DFT results

Within optPBE-vdW, beta-HgS [F-43m, cubic] (-1% uniaxial strain parallel to [001]) is found to have a lowest optical phonon at the zone centre (negative if imaginary) of 148.1 cm⁻¹.

WC-type MoN [P-6m2] (+1.2% shear strain between [11-20] and [0001]) was studied in hybrid DFT (HSE06), where its calculated band gap equals 0.00 eV. Experimentally, unstrained MoN (hexagonal, ordered, P63mc) has a band gap of 0 eV (a metal, no gap).